ordered CdSe<sub>0.5</sub>Te<sub>0.5</sub> (space group No. 160)
functional: PBE+D3
theoretical direct band gap: 0.254 eV

InGaTe<sub>5</sub> (space group No. 82), (100) face, film thickness 11.9 Å
functional: HSE06@PBE
theoretical direct band gap: 1.672 eV

wurtzite ZnS, (10-10) face, film thickness 13.1 Å
functional: LDA
theoretical direct band gap: 2.211 eV
measured: bulk ZnS (2H, P63mc): band gap 3.91 eV (2 K, gap at Gamma)

PbS (space group No. 186), (11-20) face, film thickness 8.2 Å
functional: r²SCAN
theoretical direct band gap: 1.736 eV
measured: bulk PbS (rocksalt, Fm-3m): smallest direct gap 0.41 eV (300 K, direct)